Computed values

| Crystal | Symmetry | Case | Functional | Result |
|---|---|---|---|---|
| ordered Cd0.2Hg0.2Zn0.6Se | Imm2 | (001)-plane biaxial strain: +3%, cell clamped out of plane | Stillinger-Weber (force field) | strain energy E_s 19.07 meV per atom; mean in-plane normal stress in the tension-positive convention 3.921 GPa |
| rhombohedral LaGaO3 | - | sheared by +3.6% between the [0001] and [1-100] axes | PET-MAD-S 1.6 (machine-learned potential) | strain energy E_s 3.347 meV per atom; τ 2.679 GPa |
| ZnGa2Se4 | Fd-3m | under uniaxial strain of -4.5% in the [110] direction, other dimensions fixed | PBEsol | strain energy E_s 18.61 meV per atom; uniaxial stress (tension positive) -6.192 GPa |
| Nb4O5 | P42/nmc | (110)-plane biaxial strain: -2.4%, cell clamped out of plane | PET-OMat-S (machine-learned potential) | strain energy E_s 23.88 meV per atom; mean in-plane normal stress in the tension-positive convention -13.45 GPa |
| ordered Cs0.5Rb0.5KPtTe2 | C2 | under biaxial strain of -0.5% in the (010) plane | r2SCAN | strain energy E_s 0.378 meV per atom; mean in-plane normal stress in the tension-positive convention -0.348 GPa |
| zinc blende HgSe | - | sheared by +1.2% between the [110] and [001] axes | r2SCAN | strain energy E_s 0.265 meV per atom; τ 0.245 GPa |
| B5N3As2 | Cm | +2% biaxial strain in the (001) plane, other dimensions held | r2SCAN | strain energy E_s 11.02 meV per atom; mean in-plane normal stress in the tension-positive convention 9.960 GPa |
| IrCo4Ni2 | R3m | under biaxial strain of -1% in the (0001) plane | PET-OMat-S (machine-learned potential) | strain energy E_s 3.530 meV per atom; mean in-plane normal stress in the tension-positive convention -4.952 GPa |
| PdIn2F5 | P4/mmm | (001)-plane biaxial strain: +2%, cell clamped out of plane | PET-OMat-S (machine-learned potential) | strain energy E_s 1.837 meV per atom; mean in-plane normal stress in the tension-positive convention 0.705 GPa |
| Ga4Al2As3Sb3 | P3m1 | under biaxial strain of +1.5% in the (0001) plane | PBEsol | strain energy E_s 4.372 meV per atom; mean in-plane normal stress in the tension-positive convention 1.828 GPa |
| Fe2CrCSn | P4/mmm | under biaxial strain of +2% in the (001) plane | MACE-MPA-0 (machine-learned potential) | strain energy E_s 10.63 meV per atom; mean in-plane normal stress in the tension-positive convention 6.748 GPa |
| ReO3-type ScF3 | - | uniaxial strain ε = -1% along [110] | MACE-MPA-0 (machine-learned potential) | strain energy E_s 0.361 meV per atom; uniaxial stress (tension positive) -0.676 GPa |